According to a collision-limit estimate on PBE0-D3(BJ) with Lindemann falloff, the gas-phase reaction CH3CH2NHCH3 → CH3NHCH2 + CH3 (remark: not checked against measurements) has an upper-limit log10 k (k in s⁻¹) at 300 °C with 100 Pa of N2 as bath gas of -11.1.

At the PBEsol level, the band of the N-H stretch of NH bonded to two Si (6 modes per cell) on (10-10) surface of β-Si3N4 bearing 4.5 NH2 and 4.5 NH per square nanometer (cell area 1.3 nm²) (remark: such values missed their lab check in r2SCAN+rVV10) shows an ω_harm (intensity-weighted mean) of 3392 cm⁻¹.

According to r²SCAN+rVV10, the reaction Hf(OtBu)4 → Hf(OtBu)3* + OtBu* (Hf(OtBu)4 = tetrakis(tert-butoxo)hafnium) at a full inhibitor layer of butanethiol (bound by BuSH → C4H9* + S* + ½ H2; 2.7 per nm²), less one molecule per cell, on clean (110) facet of W (1.48 nm² supercell) (remark: not checked against measurements; from a constrained structure, not a true saddle; the inhibitors move aside, over an unknown barrier) has a transition-state level, with the zero of energy at the separated reactants of -0.08 eV, an E_a from the adsorbed state of 1.16 eV and a change in transition-state energy on inhibition, inhibited minus uninhibited, most favourable site on each surface of 2.82 eV.

At the r²SCAN on r²SCAN+rVV10 geometries level, a Si atom (bonded to 3 H and N, and to O of the surface) of intact adsorbed trisilylamine on InGaZnO4 (amorphous, bare surface) (adsorbed at a surface density of 0.86 × 10¹⁴ per cm²) (remark: one small patch, and a learned potential made the glass; at best metastable, as a reacted form is lower) shows a ground-state Bader charge of Si of 2.82 e, a final-state Bader charge of Si, including the core-hole charge of 2.13 e and a Bader electrons gained by the adsorbate upon core-hole creation (overestimates the charge transfer) of 0.36.

According to PBEsol + Boltzmann transport, H-adsorbed Si-terminated NiSi2(111) surface of the fluorite phase, 1 H atom per cell (as-cut spacing of 0.78 Å from the top layer to the (Ni) layer below, A = 151 Å² per surface cell) (remark: the same calculation in r2SCAN missed its lab check on pure metals) has a 1 - p (0 for a specular surface) of 0.510, a Δρ·d per surface, thick-film limit of 14.45 μΩ cm nm, a diffuse surface scattering cross section per defect of 1.9 Å² and a defect contribution to resistivity times film thickness, relative to the clean surface and normalized to 1 defect/nm² of 0.54 μΩ cm nm.

According to scalar-relativistic MP2, a neutral Ru atom interacting with a neutral Xe atom in vacuum (lowest-energy state found, with respect to the isolated atoms) (remark: not checked against measurements) has an energy relative to the separated atoms at R = 2.6 Å of 0.215 eV, an energy relative to the separated atoms at R = 2.8 Å of 0.122 eV, an energy relative to the separated atoms at R = 3 Å of 0.022 eV and an energy relative to the separated atoms at R = 3.25 Å of -0.028 eV.

At the B2GP-PLYP-D3(BJ)//ωB97X-D3(BJ) level, the gas-phase dissociation WCl5(NCMe) → WCl5 + MeCN (NCMe: acetonitrile) (remark: not checked against measurements) shows an energy required to break the bond at T = 0 K of 0.91 eV.

According to ωB97M-V/C-PCM//B3LYP-D4, the reaction of HF with Ge(OH)3(SnH3) in water to give GeF(OH)3 and SnH4 (1 mol dm⁻³ in pure water, undissociated forms, no explicit solvent) (remark: checked against only a few measurements) has a ΔG of reaction (25 °C) of -28.1 kJ mol⁻¹.

At the r²SCAN + T-matrix and Boltzmann transport level, a substitutional Ir impurity (Ir_Si) in diamond cubic Si (charge state +1, free-carrier scattering neglected) (remark: this method missed its lab check on dopants that give free carriers) shows a concentration of defects at which the phonon thermal conductivity at 300 K falls by 10% of 1.7e+18 cm⁻³ and a concentration of defects at which the phonon thermal conductivity at 300 K falls by 50% of 4.2e+19 cm⁻³.

According to PBE0-D3(BJ)//ωB97X-D3(BJ), gaseous Sn(allyl)Cl3 (name: (allyl)trichlorotin) (remark: not checked against measurements) has a vertical IP of 9.51 eV, an AIE (cation rearranges) of 8.91 eV, a vertical electron affinity of 0.58 eV and an adiabatic EA (anion relaxes to weakly associated fragments) of 2.06 eV.

At the PBE0-D3(BJ)//ωB97X-D3(BJ) level, the gas-phase dissociative ionization e⁻ + ZrCl3(NEt2) → ZrCl2(NEt2) + Cl⁺ + 2 e⁻ (remark: not checked against measurements) shows a thermochemical reaction threshold ΔE(0 K) of 17.96 eV.

At the ωB97M-V//ωB97X-D3(BJ) level, the gas-phase dissociation CF3COMe⁻ → CF3CO + CH3⁻ (parent molecule: 1,1,1-trifluoroacetone) (remark: not checked against measurements) shows a reaction energy for dissociation at 0 K of 3.94 eV.

According to ωB97M-V/SMD//B3LYP-D4 with no outer waters, aqueous [MoOF3(OH)(H2O)]⁻ (distorted octahedral, doublet) has an orbital energy of the HOMO of -8.449 eV, an orbital energy of the possibly diffuse LUMO of 0.639 eV, a ΔG_solv (implicit solvent) of -284.4 kJ mol⁻¹ and a dipole moment (origin at the center of mass) of 6.57 D.

At the ωB97X-D3(BJ) level, the transition state of the gas-phase protolysis RhCp(CO)2 + HCOOH → Rh(HCOO)(CO)2 + CpH (singlet path) shows an incipient H–C bond distance of 1.42 angstrom and a Mayer bond index for the forming H-C bond of 0.45.

At the r²SCAN-D4//PBE0-D3(BJ) level, the gas-phase reaction Rh(allyl)3 + H2 → Rh(allyl)2H + propene (remark: not checked against measurements) shows a molar enthalpy of reaction, Δ_rH_m, at 298 K of 18.5 kJ mol⁻¹.

At the PBEsol level, Na in an interstitial position (Na_i) in 4H-SiC (in the lowest-energy configuration along its migration path) (remark: not checked against measurements) shows a V_rel (q = +1, E_F = VBM) of 11.3 Å^3 and a V_rel (q = +1, E_F = CBM) of 11.5 Å^3.

At the LAK on r²SCAN geometries level, a Zn atom (bonded to 4 O; 3.08 Å from the defect) at an O vacancy holding one H (charge +1; as H on metal; the missing O was bonded to 1 In and 3 Zn; nearest metals Zn at 1.9 Å, Zn at 2.0 Å, In at 2.3 Å, Zn at 2.4 Å and Zn at 3.1 Å) in non-crystalline In-Zn oxide of metal composition In:Zn = 1:3 (remark: such values missed their lab check; a learned potential made the glass) shows a ⁶⁷Zn quadrupolar coupling constant C_Q of 11.9 MHz.

According to r²SCAN+rVV10, HfI4 adsorbed on bare TiN(100) (coverage 0.86 per nm², intact) has a total Bader charge summed over the adsorbate atoms, net of nuclear charge of -0.48 e and a ΔΦ_ads of 1.11 eV.

At the transition-state theory on rev-vdW-DF2//r²SCAN+rVV10 level, the reaction O-H* + AlMe2(OiPr) → O-AlMe(OiPr)* + CH4 (first ligand exchange) on hydroxylated α-Al2O3(0001), with 15.3 bridging OH per nm² (1.37 nm² cell) (remark: r2SCAN+rVV10 missed its lab check on barriers) shows a log10 of the rate constant in s⁻¹ from the adsorbed state at 100 °C of 3.8, a log10 of the rate constant in s⁻¹ from the adsorbed state at 200 °C of 5.6, a log10 of the rate constant in s⁻¹ from the adsorbed state at 300 °C of 6.8 and a log10 of the rate constant in s⁻¹ from the adsorbed state at 400 °C of 7.6.

According to PBE0-D3(BJ)//ωB97X-D3(BJ), the gas-phase dissociative ionization e⁻ + RuCpCl(CO)2 → RuCp(CO)2 + Cl⁺ + 2 e⁻ (remark: not checked against measurements) has a thermochemical reaction threshold ΔE(0 K) of 16.26 eV.

At the r²SCAN+rVV10 + transition-state theory with a kT/h prefactor level, an intact Si–O bond close to the interface between amorphous SiO2 and the amorphous InGaZnO4 beneath it (model 2) (2.1 Å into the amorphous SiO2 from interface 1, total charge 0, reaction: Si-O + NH3 → Si-NH2 + H-O) (remark: one path at one site in one model; may include a change elsewhere in the stack; not checked against measurements) shows a base-10 logarithm of the zero-point-corrected forward rate in s⁻¹ at 125 °C of -10.5, a base-10 logarithm of the zero-point-corrected forward rate in s⁻¹ at 400 °C of -0.7, a log10(k_reverse [s⁻¹]) at 125 °C, incl. ZPE of -2.8 and a log10(k_reverse [s⁻¹]) at 400 °C, incl. ZPE of 3.9.

According to r²SCAN with semicore states, a Zn atom (bonded to 5 O at 1.98 to 2.29 Å) in a-In–Ga–Zn–O with cation ratio In:Ga:Zn = 5:1:6 (defect-free, melt-quenched sample 3) (remark: such values missed their lab check; a learned potential made the glass) has a ⁶⁷Zn quadrupolar coupling constant C_Q of 21.9 MHz.

According to B2GP-PLYP-D3(BJ)//ωB97X-D3(BJ), the gas-phase DI channel e⁻ + SnF(OH)2 → 2e⁻ + Sn(OH)2⁺ + F (remark: not checked against measurements) has a thermochemical reaction threshold ΔE(0 K) of 12.29 eV.

According to HSE06-D3(BJ)//r²SCAN+rVV10, the reaction Si2H6(g) → Si2H5* + H* (dissociative adsorption) at the two atoms of one dimer (bare Ge and bare Ge) on clean Si(001)-2×1 terminated by a monolayer of Ge (2.36 nm² surface cell) (remark: r2SCAN+rVV10 missed its lab check on barriers) has an activation barrier from the adsorbed state of 0.58 eV, a ΔE‡ measured from the infinitely separated reactants of -0.16 eV, an energy barrier of the reverse step of 1.85 eV and a maximum uphill energy along the reaction pathway, from any state to any later one of 0.58 eV.